NbSe2 [P63mc]; PBEsol+DMFT; maximum dynamically screened moment of a d shell in the paramagnetic state: 0.164 μ_B; largest instantaneous d-electron local moment: 1.707 μ_B; quasiparticle mass renormalization: 1.125
1T-MnSe2 [P-3m1]; PBEsol+DMFT; maximum dynamically screened moment of a d shell in the paramagnetic state: 3.117 μ_B; largest instantaneous d-electron local moment: 3.361 μ_B
VWS4 [Cmm2]; PBEsol+DMFT; maximum dynamically screened moment of a d shell in the paramagnetic state: 0.279 μ_B; largest instantaneous d-electron local moment: 1.798 μ_B; quasiparticle mass renormalization: 1.204
LaScPd2In2 [P-3m1]; PBEsol+DMFT; maximum dynamically screened moment of a d shell in the paramagnetic state: 0.008 μ_B; largest instantaneous d-electron local moment: 0.723 μ_B; quasiparticle mass renormalization: 1.004
RhAuCd2In2 [P4mm], 1 + 1 superlattice; PBEsol+DMFT; maximum dynamically screened moment of a d shell in the paramagnetic state: 0.039 μ_B; largest instantaneous d-electron local moment: 1.056 μ_B; quasiparticle mass renormalization: 1.040
Ni2Co2Fe [P4/n], periodic 2/2 multilayer; PBEsol+DMFT; maximum dynamically screened moment of a d shell in the paramagnetic state: 2.137 μ_B; largest instantaneous d-electron local moment: 2.530 μ_B
Pd2VTa5 [P-4m2]; PBEsol+DMFT; maximum dynamically screened moment of a d shell in the paramagnetic state: 0.677 μ_B; largest instantaneous d-electron local moment: 2.008 μ_B; quasiparticle mass renormalization: 1.217
WNi4CoFe2 [P4/mmm], periodic 1/1 multilayer; PBEsol+DMFT; maximum dynamically screened moment of a d shell in the paramagnetic state: 2.154 μ_B; largest instantaneous d-electron local moment: 2.533 μ_B